Calculated properties

transition-state theory on RPBE//r2SCAN+rVV10 predicts that the reaction In (adatom) + Ga (top layer) → In (top layer) + Ga (adatom) (an adatom's exchange into the top layer) on clean (110)-oriented GaSb surface (surface supercell of 1.58 nm²) (remark: not checked against measurements) has a log10 of the rate constant of crossing the barrier in s⁻¹ (400 °C) of 5.8, a log10 of the rate constant of crossing the barrier in s⁻¹ (550 °C) of 7.1 and a log10 of the rate constant of crossing the barrier in s⁻¹ (700 °C) of 8.0. transition-state theory on r2SCAN+rVV10 predicts that the reaction AsH2C(CH3)3(g) → AsHC(CH3)3* + H* (dissociative adsorption) at two bonded surface atoms (bare Ge and bare Ge) on otherwise H-covered Ge(110) (1.36 nm² cell) (remark: this method missed its lab check on barriers) has a log10 of the rate constant of crossing the barrier in s⁻¹ (from the adsorbed state, 300 °C) of 7.2, a log10 of the rate constant of crossing the barrier in s⁻¹ (from the adsorbed state, 400 °C) of 8.1 and a log10 of the rate constant of crossing the barrier in s⁻¹ (from the adsorbed state, 500 °C) of 8.7. transition-state theory on rev-vdW-DF2//r2SCAN+rVV10 predicts that the reaction O-H* + WF6 → O-WF5* + HF (first ligand exchange) on silanol-terminated SiO2(101) in the α-cristobalite structure, αOH = 4.9 OH/nm² (single silanols only) (surface supercell of 1.63 nm²) (remark: r2SCAN+rVV10 missed its lab check on barriers) has a log10 of the rate constant of crossing the barrier in s⁻¹ (from the adsorbed state, 300 °C) of 3.6 and a log10 of the rate constant of crossing the barrier in s⁻¹ (from the adsorbed state, 400 °C) of 4.6. transition-state theory on rev-vdW-DF2//r2SCAN+rVV10 gives the reaction Si-H* + MoO2Cl2 → Si-MoO2Cl* + HCl (ligand exchange on a hydrogen-ended surface) on Si(110) with one H atom bonded to every first-layer Si atom (surface supercell of 1.25 nm²) (remark: not checked against measurements) a log10 of the rate constant of crossing the barrier in s⁻¹ (from the adsorbed state, 300 °C) of -2.7 and a log10 of the rate constant of crossing the barrier in s⁻¹ (from the adsorbed state, 400 °C) of -0.5.